{"formula": "antipolar orthorhombic Pbca Hf₀.₅Zr₀.₅O₂ with a scandium cation fraction of 6.25% and a compensating oxygen-vacancy concentration of 1.56% of O sites", "case": "clamped to the polar phase's (001) plane at +1% biaxial strain, in its own lowest orientation, one quasi-random Hf15Zr15Sc2O63 cell", "xc": "PBEsol", "remark": "not checked against measurements", "shortest edge of the pseudocubic cell [Å]": 4.975, "middle edge of the pseudocubic cell [Å]": 5.084, "longest edge of the pseudocubic cell [Å]": 5.285}
{"formula": "oxygen-deficient antipolar Pbca ZrO₂ with cation fractions of 12.5% Y and 6.25% Ti compensated by vacancies at 3.12% of the oxygen positions", "case": "stress-free, one quasi-random Zr26Y4Ti2O62 cell", "xc": "r²SCAN+rVV10", "remark": "not checked against measurements", "shortest edge of the pseudocubic cell [Å]": 5.066, "middle edge of the pseudocubic cell [Å]": 5.126, "longest edge of the pseudocubic cell [Å]": 5.261}
{"formula": "monoclinic (P21/c) ZrO2 with Lu on 6.25% of the cation sites and compensating vacancies on 1.56% of the O sites", "case": "clamped to the polar phase's (001) plane at 0% biaxial strain, in its own lowest orientation, one quasi-random Zr30Lu2O63 cell", "xc": "r²SCAN+rVV10", "remark": "not checked against measurements", "shortest edge of the pseudocubic cell [Å]": 5.071, "middle edge of the pseudocubic cell [Å]": 5.274, "longest edge of the pseudocubic cell [Å]": 5.293}
{"formula": "calcium-doped HfO₂, monoclinic P21/c polymorph, 3.12% cation-site substitution, 1.56% of O sites vacant as compensation", "case": "clamped to the polar phase's (001) plane at +1% biaxial strain, in its own lowest orientation, one quasi-random Hf31CaO63 cell", "xc": "LDA", "remark": "not checked against measurements", "shortest edge of the pseudocubic cell [Å]": 5.030, "middle edge of the pseudocubic cell [Å]": 5.182, "longest edge of the pseudocubic cell [Å]": 5.237}
{"formula": "Hf₀.₅Zr₀.₅O₂ (Pbcn, SG 60) with lead at 3.12% of cation sites, charge neutrality being kept by oxygen vacancies at 1.56% of oxygen sites", "case": "stress-free, one quasi-random Zr16Hf15PbO63 cell", "xc": "r²SCAN+rVV10", "remark": "not checked against measurements", "shortest edge of the pseudocubic cell [Å]": 4.977, "middle edge of the pseudocubic cell [Å]": 5.200, "longest edge of the pseudocubic cell [Å]": 5.657}
{"formula": "ZrO₂ in the tetragonal P42/nmc phase with 6.25% carbon substitution on the cation sublattice", "case": "stress-free, one quasi-random Zr30C2O64 cell", "xc": "LDA", "remark": "not checked against measurements; the tetragonal cell is distorted, and is tetragonal only on average", "shortest edge of the pseudocubic cell [Å]": 5.050, "middle edge of the pseudocubic cell [Å]": 5.053, "longest edge of the pseudocubic cell [Å]": 5.127}
{"formula": "non-polar orthorhombic HfO₂ (space group Pbcn) doped with 9.38 cat.% Ti", "case": "stress-free, one quasi-random Hf29Ti3O64 cell", "xc": "r²SCAN+rVV10", "remark": "not checked against measurements", "shortest edge of the pseudocubic cell [Å]": 4.872, "middle edge of the pseudocubic cell [Å]": 5.170, "longest edge of the pseudocubic cell [Å]": 5.687}
{"formula": "tetragonal (P42/nmc) HfO2 with Ce on 6.25% of the cation sites", "case": "clamped to the polar phase's (111) plane at -2% biaxial strain, in its own lowest orientation, one quasi-random Hf30Ce2O64 cell", "xc": "r²SCAN+rVV10", "remark": "not checked against measurements; the tetragonal cell is distorted, and is tetragonal only on average", "shortest edge of the pseudocubic cell [Å]": 5.122, "middle edge of the pseudocubic cell [Å]": 5.129, "longest edge of the pseudocubic cell [Å]": 5.276}
{"formula": "monoclinic HfO₂, space group P21/c, with Al on 6.25% and Nb on 6.25% of cation sites", "case": "clamped to the polar phase's (001) plane at +2% biaxial strain, in its own lowest orientation, one quasi-random Hf28Al2Nb2O64 cell", "xc": "r²SCAN+rVV10", "remark": "not checked against measurements", "shortest edge of the pseudocubic cell [Å]": 5.076, "middle edge of the pseudocubic cell [Å]": 5.079, "longest edge of the pseudocubic cell [Å]": 5.339}
{"formula": "gadolinium-doped HfO₂, monoclinic P21/c polymorph, 6.25% cation-site substitution, 1.56% of O sites vacant as compensation", "case": "clamped to the polar phase's (001) plane at +1% biaxial strain, in its own lowest orientation, one quasi-random Hf30Gd2O63 cell", "xc": "r²SCAN", "remark": "not checked against measurements", "shortest edge of the pseudocubic cell [Å]": 5.100, "middle edge of the pseudocubic cell [Å]": 5.272, "longest edge of the pseudocubic cell [Å]": 5.320}
{"formula": "monoclinic (P21/c) ZrO2 with Al on 12.5% of the cation sites and compensating vacancies on 3.12% of the O sites, with the dopants filling adjacent cation planes in turn, normal to the polar phase's a axis", "case": "stress-free, Zr28Al4O62 cell", "xc": "r²SCAN+rVV10", "remark": "not checked against measurements", "shortest edge of the pseudocubic cell [Å]": 5.122, "middle edge of the pseudocubic cell [Å]": 5.158, "longest edge of the pseudocubic cell [Å]": 5.243}
{"formula": "oxygen-deficient antipolar Pbca ZrO₂ with cation fractions of 6.25% Y and 3.12% Ge compensated by vacancies at 1.56% of the oxygen positions", "case": "stress-free, one quasi-random Zr29Y2GeO63 cell", "xc": "PBEsol", "remark": "not checked against measurements", "shortest edge of the pseudocubic cell [Å]": 5.044, "middle edge of the pseudocubic cell [Å]": 5.071, "longest edge of the pseudocubic cell [Å]": 5.252}
{"formula": "monoclinic (P21/c) ZrO2 with Ge on 6.25% of the cation sites", "case": "clamped to the polar phase's (001) plane at +3% biaxial strain, in its own lowest orientation, one quasi-random Zr30Ge2O64 cell", "xc": "r²SCAN+rVV10", "remark": "not checked against measurements", "shortest edge of the pseudocubic cell [Å]": 5.082, "middle edge of the pseudocubic cell [Å]": 5.193, "longest edge of the pseudocubic cell [Å]": 5.455}
{"formula": "t-phase ZrO₂ (P42/nmc) with 3.12% Ca (cation-site basis) and 1.56% compensating O vacancies (O-site basis)", "case": "clamped to the polar phase's (001) plane at 0% biaxial strain, in its own lowest orientation, one quasi-random Zr31CaO63 cell", "xc": "LDA", "remark": "not checked against measurements", "shortest edge of the pseudocubic cell [Å]": 5.020, "middle edge of the pseudocubic cell [Å]": 5.027, "longest edge of the pseudocubic cell [Å]": 5.214}
{"formula": "antipolar orthorhombic Pbca Hf₀.₅Zr₀.₅O₂ with an ytterbium cation fraction of 6.25% and a compensating oxygen-vacancy concentration of 1.56% of O sites", "case": "stress-free, one quasi-random Hf15Zr15Yb2O63 cell", "xc": "r²SCAN+rVV10", "remark": "not checked against measurements", "shortest edge of the pseudocubic cell [Å]": 5.025, "middle edge of the pseudocubic cell [Å]": 5.090, "longest edge of the pseudocubic cell [Å]": 5.248}
{"formula": "t-phase ZrO₂ (P42/nmc) with 6.25% Y (cation-site basis) and 1.56% compensating O vacancies (O-site basis)", "case": "clamped to the polar phase's (111) plane at -1% biaxial strain, in its own lowest orientation, one quasi-random Zr30Y2O63 cell", "xc": "r²SCAN", "remark": "not checked against measurements", "shortest edge of the pseudocubic cell [Å]": 5.093, "middle edge of the pseudocubic cell [Å]": 5.103, "longest edge of the pseudocubic cell [Å]": 5.211}